Computed values

SnPbNF, ultrathin sheet, in-plane εxx = εyy = +1.2% by PBEsol → nearest-neighbor distance averaged over all atoms 2.294 Å, vertical distance between the top and bottom atoms 2.479 Å, min. Pb–1NN distance 2.402 Å, distance from Pb to its farthest first-shell neighbor 2.402 Å
Ru6Ta5Ti (space group P2/m, monoclinic), -3% (010) biaxial strain, out-of-plane dimension fixed by r2SCAN → nearest-neighbor distance averaged over all atoms 2.573 Å, min. Ru–1NN distance 2.505 Å, distance from Ru to its farthest first-shell neighbor 3.033 Å
Ga3AsSb2 (space group I-4m2, tetragonal), ε = +2.4% along [001], all other strain components zero by PBEsol → nearest-neighbor distance averaged over all atoms 2.585 Å, min. Ga–1NN distance 2.528 Å, distance from Ga to its farthest first-shell neighbor 2.646 Å
VCaO3 (space group Pm-3m, cubic), fixed CaSnO3 cell by PBE → nearest-neighbor distance averaged over all atoms 2.202 Å, average nearest-neighbor distance at the 6-coordinate V site 2.033 Å